* N2 adsorbed on Si-terminated ZrSi2(021) (axes c < a < b): RPBE//rev-vdW-DF2 (remark: the same calculation in rev-vdW-DF2 missed its lab check) adsorption energy (negative if bound) 0.03 eV, formation energy (against NH3(g) and H2(g)) 1.64 eV
* beta-Si3N4, oxygen in an interstitial position (O_i), total spin moment of 1 μB in the -1 charge state and 0 μB in the -2 charge state: HSE06 (remark: one charge is never the lowest (negative U); the carrier changes its orbital on the way; one vibration describes it poorly; from an extrapolated curve; such barriers missed their lab check, and real ones can be far lower) classical capture barrier from the configuration-coordinate curves (hole capture at charge -2) 0.00 eV
* hydroxylated α-cristobalite SiO2(101) (single silanols, 4.9 OH/nm²), band of the Si-O stretch of OH bonded to Si (mixed with the motion of the slab's own bonds; bend of OH bonded to Si; 2 modes per cell) at the reacting site after the step O-H* + SiH2I2 → O-SiH2I* + HI, 1.6 nm² supercell: r²SCAN+rVV10 (remark: such values missed their lab check in r2SCAN+rVV10; the product may have lower forms) harmonic wavenumber (intensity-weighted mean) 949 cm-1, harmonic wavenumber with D in place of H 925 cm-1
* the gas-phase dissociation AlMe2(CH2tBu) → AlMe(CH2tBu) + CH3: ωB97M-V//ωB97X-D3(BJ) (remark: not checked against measurements) bond dissociation energy at 0 K 3.63 eV
* dissociation of adsorbed AlBrI3 into adsorbed AlBrI2 and I on the Al/Sc-terminated Al3Sc(111) surface: harmonic transition-state theory on rev-vdW-DF2 (remark: this method missed its lab check on barriers) log10 of the forward rate constant in s⁻¹ (200 °C) 10.4, log10 of the forward rate constant in s⁻¹ (300 °C) 10.8, log10 of the forward rate constant in s⁻¹ (400 °C) 11.0, log10 of the backward rate constant in s⁻¹ (300 °C, per site at unit coverages) 2.4
* aluminum nitride AlN, boron in an interstitial position (B_i), q = +3, defect density 1×10²⁰ cm⁻³, RTA at 300 K, without phonon-carrier scattering: HSE06 (partly with r²SCAN force constants) + T-matrix and Boltzmann transport (remark: the same calculation in r2SCAN missed its lab check on dopants that give free carriers; the defect's scattering is probably a little low; from a small supercell, whose images affect the defect strongly) phonon frequency (below which 50% of the heat is carried) 2.8 THz, phonon mean free path (below which 50% of the heat is carried) 840 nm
* Gd-substituted wurtzite AlN (8.33% cation-site substitution), 0 GPa, one Al44Gd4N48 quasirandom supercell, spatially uniform +P to −P switching through P6_3/mmc: LDA spontaneous polarization (half the charge switched along c) 128.2 μC/cm²
* non-crystalline InGaZnO4 formed by cooling at 270 kelvin per picosecond, In atom (bonded to 6 O at 2.11 to 2.41 Å), melt-quench model no. 7, without defects: HSE06 on r²SCAN geometries (remark: such values missed their lab check, which had only other elements; a learned potential made the glass; the sign means little, as η is near 1) quadrupole coupling C_Q of ¹¹⁵In 178 MHz
* zinc-blende ZnS (space group F-43m), Na on Zn's site next to interstitial H, charge 0, C3v symmetry, local vibrational mode: the highest of 8, mainly a stretch of S-H: r2SCAN isotope shift of the harmonic wavenumber (D in place of the defect's H) -740.4 cm-1, harmonic H/D wavenumber ratio (D in place of the defect's H) 1.393, isotope shift of the harmonic wavenumber (³⁴S in place of ³²S at an S 1.35 Å from the defect's H) -2.3 cm-1
* nickel silicide NiSi (space group #62), Co dissolved, rich limits from the elemental reference phases or the onset of spontaneous vacancy formation, neglecting secondary compound phases: PBEsol on r²SCAN geometries (remark: not checked against measurements) equilibrium activation energy of diffusion as an interstitial, from its most stable site (Ni-rich) 3.11 eV, equilibrium activation energy of diffusion as an interstitial, from its most stable site (Si-rich) 4.30 eV
* gaseous MoCl(NCMe)2, name: bis(acetonitrile)chloromolybdenum: ωB97M-V//ωB97X-D3(BJ) electronic energy of the quartet relative to the sextet 0.22 eV
* Ca-Cu-In compound CaCu4In (space group #216): r²SCAN with spin–orbit coupling (remark: not checked against measurements) ballistic conductance per area (across the (001) plane) 0.599 ×10¹⁵ S/m², ballistic conductance per area (across the (110) plane) 0.651 ×10¹⁵ S/m², ballistic conductance per area (across the (111) plane) 0.644 ×10¹⁵ S/m², ballistic conductance per area (mean over all planes) 0.633 ×10¹⁵ S/m²
* the gas-phase dissociative ionization e⁻ + Rh(CO) → Rh + CO⁺ + 2 e⁻: B2GP-PLYP-D3(BJ)//ωB97X-D3(BJ) (remark: not checked against measurements; a ground state's spin is unsure; an atom's spin-orbit lowering may be too small) thermochemical threshold energy at 0 K 16.37 eV
* regular Si-O bond near the interface of Si4O5N2 on Si(001), 0.7 Å into the Si from interface 1, total charge 0, reaction: Si-O + H2 → Si-H + H-O: HISS + transition-state theory with a kT/h prefactor (remark: one path at one site in one model; not checked against measurements) log10 of the zero-point-corrected forward rate per second (at 125 °C) -2.8, log10 of the zero-point-corrected forward rate per second (at 400 °C) 3.9, log10 of the zero-point-corrected reverse rate per second (at 125 °C) -4.9, log10 of the zero-point-corrected reverse rate per second (at 400 °C) 2.6
* amorphous In-Ga-Zn oxide (In:Ga:Zn = 2:1:1), O atom (bonded to 2 In, 1 Ga and 1 Zn; 3.96 Å from the defect) at interstitial H (charge -1; as a hydroxyl; nearest metals Zn at 2.4 Å, Zn at 2.5 Å, In at 2.6 Å, In at 2.8 Å and In at 3.0 Å): r2SCAN (remark: not checked against measurements; a learned potential made the glass; metals trap two of the electrons, and in HSE06 such forms are almost never as stable as charge +1; without the cell's charged background, about 0.2 eV higher per unit of positive charge; with the core hole its sign may differ) initial-state O 1s binding-energy shift (relative to its element's mean in the defect-free film) 0.20 eV, initial-state O 1s binding-energy shift (relative to the same atom without the defect) -0.05 eV
* adsorbed CH3C(CH2)NCHC on the Ni-terminated (100) surface of δ-Ni2Si (axis convention b < a < c): r²SCAN+rVV10//rev-vdW-DF2 (remark: the same calculation in rev-vdW-DF2 missed its lab check; the surface itself rearranges) formation energy (against CH4(g), NH3(g) and H2(g)) 6.16 eV